Calculated properties

Compound & Space group & Case & Method & Remark & γ$_{surf}$ [J m⁻²] & measured \\
\hline
W2CoNi & Pmmm & (110) surface, 6.5 Å film & PET-OMat-S (machine-learned potential) & - & 2.53 & - \\
ordered Hf$_{0.6}$Ti$_{0.4}$N(100) & C2/m, No. 12 & 9.1 Å film & PET-MAD-S 1.6 (machine-learned potential) & - & 2.79 & - \\
NbTi & Cmmm & (100) surface, 4.8 Å film & GGA-PBE & doubtful: it includes the strain energy of another functional's geometry & 1.88 & - \\
rocksalt CaSe(110) & - & 6.2 Å film & GGA-PBEsol & - & 0.94 & - \\
In$_3$AlGaN$_2$Sb$_3$(010) & Cm, No. 8 & 6.0 Å film & PET-MAD-S 1.6 (machine-learned potential) & - & 0.44 & - \\
BaIr2P2 & I4/mmm & (101) surface, 11.3 Å film & GGA-PBEsol & - & 1.11 & - \\
CrSi2-type TaGe$_2$(0001) & - & 9.0 Å film & SevenNet-0 (machine-learned potential) & - & 1.09 & - \\
InAlPSb & R3m & (11-20) surface, 6.4 Å film & revPBE & doubtful: it includes the strain energy of another functional's geometry & 0.31 & - \\
Y$_2$Sc$_2$Si$_3$(11-20) & P-6m2, No. 187 & 7.1 Å film & r²SCAN & - & 1.13 & - \\
fluorite-type LaH2 & Fm-3m & (311) surface, 10.1 Å film & GGA-PBEsol & - & 1.35 & - \\
Al(110) & - & 4.3 Å film & rSCAN & doubtful: it includes the strain energy of another functional's geometry & 1.03 & Al (Fm-3m): mean surface energy 1.08 J/m² (solid at melting point) \\
RbLuSe2 & R-3m & (11-20) surface, 4.2 Å film & MACE-MPA-0 (machine-learned potential) & - & 0.38 & - \\
NiPb$_3$P$_4$(100) & I-42m, No. 121 & 5.9 Å film & r²SCAN & doubtful: it includes the strain energy of another functional's geometry & 0.30 & - \\
LaYAl$_6$(11-20) & P-6m2, No. 187 & 6.4 Å film & r²SCAN & doubtful: it includes the strain energy of another functional's geometry & 1.26 & - \\
Au$_2$Cu$_2$InSn(100) & I4mm, No. 107 & 8.0 Å film & PET-MAD-S 1.6 (machine-learned potential) & - & 0.90 & - \\
anti-Ruddlesden-Popper Sr$_4$Sb$_2$O(100) & I4/mmm, No. 139 & 12.3 Å film & GGA-PBE & doubtful: it includes the strain energy of another functional's geometry & 0.74 & - \\